Computed values

Crystal  Symmetry  lab value  Functional  Calculated band gap [eV]
MgHg3Se4  P-43m  -  DFT-HSE06  0.76
HgMg3B6O13  Cmc21, #36  -  DFT-HSE06  4.81
AcBN2  R-3c, #167  -  r2SCAN+rVV10  2.48
Nb4O5  I4/m, #87  -  r2SCAN0  0.00
ZrInCuS3  Cmcm, #63  -  DFT-HSE06  0.94
TaAgTeO6  P312, #149  -  DFT-HSE06  2.49
grandidierite MgAl3SiO9B  -  -  DFT-r2SCAN  5.58
Zn18Cd17BaSe36  I-42m, #121  -  HSEsol  1.76
Pd3CaSe4  Pm-3n, #223  -  DFT-HSE06  0.00
Sr3Ge2As4  C2/c, #15  -  DFT-HSE06  1.33
Sr4PdSe3  R-3m  -  DFT-r2SCAN  1.22
NaZr3C2O2  R-3m  -  DFT-r2SCAN  0.00
Ba5Ti3O12  P4/nmm, #129  -  DFT-HSE06  3.29
stannous selenide (SnSe)  Pnma, #62  SnSe (orthorhombic distorted rock salt): band gap 0.9 eV (300 K, indirect)  DFT-HSE06  0.99
InZn4Ba4Li4K3F24  P-43m, #215  -  DFT-HSE06  5.82
U4Zr5C9  C2/m  -  DFT-r2SCAN  0.00